Compound, System, Theory, Remark, "Binding energy of the Ti 2p3/2 photoemission line (zero at the Fermi level, calibrated using one measured line) [eV]"
bare (001) surface of C54-TiSi₂, "surface Ti atom (bonded to 7 Si, and to N of the adsorbate; level with the adsorbate-free surface's top heavy atom) beside intact adsorbed NH2, surface coverage 0.64 nm⁻²", PBEsol ΔSCF on r2SCAN+rVV10 geometries, "its lab check passed, but had no case like this; the thin slab distorts; the surface is metastable, as it has a lower form; its calibration, in a metal, may not carry over", 453.91